r2SCAN gives AuK₃S₂ [R3̄c, rhombohedral] (temperature: 30) a r2SCAN-BTE phonon thermal conductivity at 30 K, maximised over all directions of 59.02 W/(m K), an average lattice thermal conductivity κ_L at 30 K without isotope scattering (Boltzmann transport equation, r2SCAN) of 51.89 W/(m K), a four-phonon scattering fraction for heat-carrying modes at 30 K from the Boltzmann transport equation with r2SCAN of 0.5 %, a mean free path above which phonons carry half of the heat at 30 K (Boltzmann transport, r²SCAN) of 2146.4 nm, a lattice thermal conductivity κ_a at 30 K from r2SCAN BTE calculations of 47.33 W/(m K) and a κ_lat,b (30 K, BTE, r2SCAN) of 47.33 W/(m K).